Simulation summary

Within r2SCAN+rVV10, orthorhombic ZnCeTlSe3 [Cmcm] is found to have a V_zz at the Tl nucleus of -3.70 ×10²¹ V/m², a η_Q(Tl) of 0.60, a V_zz at the Zn nucleus of -3.73 ×10²¹ V/m², a η_Q(Zn) of 0.15, a magnitude of C_Q(Zn) of 11.0 MHz and a Zn NQR frequency ν_NQR (highest line) of 3.29 MHz.
Within r2SCAN+U, CsLiPuCl5 [C2/c] is found to have a V_zz at the Cs nucleus of 7.89 ×10²¹ V/m², a η_Q(Cs) of 0.04, a magnitude of C_Q(Cs) of 0.655 MHz, a Cs NQR frequency ν_NQR (highest line) of 0.140 MHz, a V_zz at the Li nucleus of -0.023 ×10²¹ V/m² and a η_Q(Li) of 0.82.
Within DFT-r2SCAN, rhombohedral PuB2C [R-3m] is found to have a V_zz at the B nucleus of 1.10 ×10²¹ V/m², a η_Q(B) of 0.89, a magnitude of C_Q(B) of 1.08 MHz, a B NQR frequency ν_NQR (highest line) of 0.609 MHz, a V_zz at the C nucleus of -2.60 ×10²¹ V/m² and a η_Q(C) of 0.92.
Hf4NbPd3 [P4/mmm] was studied in DFT-r2SCAN, where its V_zz at the Nb nucleus equals 10.5 ×10²¹ V/m², its η_Q(Nb) equals 0.00, its magnitude of C_Q(Nb) equals 81.3 MHz and its Nb NQR frequency ν_NQR (highest line) equals 13.5 MHz.
Within DFT-r2SCAN, triclinic SnGa6Zn [P-1] is found to have a V_zz at the Zn nucleus of -5.42 ×10²¹ V/m², a η_Q(Zn) of 0.16, a magnitude of C_Q(Zn) of 16.0 MHz, a Zn NQR frequency ν_NQR (highest line) of 4.77 MHz, a V_zz at the Sn nucleus of -12.4 ×10²¹ V/m² and a η_Q(Sn) of 0.03.
monoclinic In2ZnF4 [P2_1/m] was studied in r2SCAN+rVV10, where its V_zz at the Zn nucleus equals 5.60 ×10²¹ V/m², its η_Q(Zn) equals 0.86, its magnitude of C_Q(Zn) equals 16.5 MHz and its Zn NQR frequency ν_NQR (highest line) equals 4.47 MHz.
CmMnPO [P4/nmm] was studied in DFT-r2SCAN, where its V_zz at the Mn nucleus equals 2.97 ×10²¹ V/m², its η_Q(Mn) equals 0.13, its magnitude of C_Q(Mn) equals 23.7 MHz, its Mn NQR frequency ν_NQR (highest line) equals 7.08 MHz, its V_zz at the P nucleus equals -1.87 ×10²¹ V/m² and its η_Q(P) equals 0.11.
tetragonal AlCuZr2 [P4/mmm] was studied in DFT-r2SCAN, where its V_zz at the Zr nucleus equals 0.20 ×10²¹ V/m², its η_Q(Zr) equals 0.00, its magnitude of C_Q(Zr) equals 0.837 MHz, its Zr NQR frequency ν_NQR (highest line) equals 0.251 MHz, its V_zz at the Cu nucleus equals -0.43 ×10²¹ V/m² and its η_Q(Cu) equals 0.00.
KFe(SO4)2 [C2/m] was studied in r2SCAN+U, where its V_zz at the K nucleus equals -1.70 ×10²¹ V/m², its η_Q(K) equals 0.14, its magnitude of C_Q(K) equals 2.48 MHz, its K NQR frequency ν_NQR (highest line) equals 1.25 MHz, its V_zz at the Fe nucleus equals 1.70 ×10²¹ V/m² and its η_Q(Fe) equals 0.62.
Within DFT-r2SCAN, orthorhombic In5Pd6Sc [Cmmm] is found to have a V_zz at the Sc nucleus of -0.36 ×10²¹ V/m², a η_Q(Sc) of 0.95, a magnitude of C_Q(Sc) of 1.93 MHz and a Sc NQR frequency ν_NQR (highest line) of 0.374 MHz.
tetragonal Ga12NiNd2 [P4/nbm] was studied in DFT-r2SCAN, where its V_zz at the Ni nucleus equals -1.31 ×10²¹ V/m², its η_Q(Ni) equals 0.00, its magnitude of C_Q(Ni) equals 5.14 MHz and its Ni NQR frequency ν_NQR (highest line) equals 2.57 MHz.
Lu3Pt4 [R-3] was studied in DFT-r2SCAN, where its V_zz at the Lu nucleus equals -7.61 ×10²¹ V/m², its η_Q(Lu) equals 0.74, its magnitude of C_Q(Lu) equals 642 MHz and its Lu NQR frequency ν_NQR (highest line) equals 130 MHz.